[RPBE] Bi4Sb3Te [Pm] (remark: on (100)): double layer's capacitance in RPBE = 17.2 μF/cm², potential of zero charge in RPBE = -0.85 V
[RPBE] InSb2Te4 [R-3m] (remark: on (0001)): double layer's capacitance in RPBE = 13.3 μF/cm², potential of zero charge in RPBE = -0.28 V
[RPBE] Mn3Co4Ge6 [Cmm2] (remark: on (001)): double layer's capacitance in RPBE = 15.2 μF/cm², potential of zero charge in RPBE = -0.16 V
[RPBE] SnSbTe3 [P21/m] (remark: on (001)): double layer's capacitance in RPBE = 13.3 μF/cm², potential of zero charge in RPBE = 0.03 V